First-principles data

- ordered CdSe0.75S0.25 (P-43m): PET-OMat-S (machine-learned potential) excess enthalpy over a mechanical mixture of F-43m CdS and F-43m CdSe 4.038 meV atom⁻¹